Simulation summary

formula	case	functional	remark	Ta 4f7/2 binding energy (referenced to the Fermi level, calibrated to one measured line) [eV]
bare cubic TaN(100), distorted	surface Ta atom (bonded to 5 N, and to C of the adsorbate; 0.5 Å below the adsorbate-free surface's top heavy atom) beside reacted acetic acid (split into C2H3O (on Ta) and OH (on Ta)), coverage 0.65 per nm²	RPBE ΔSCF on r2SCAN+rVV10 geometries	its lab check passed, but had no case like this; the thin slab distorts; the surface is metastable, as it has a lower form; the slab is probably too thin, so it may be 0.4 eV off; its calibration, in a metal, may not carry over; other products may be lower	23.30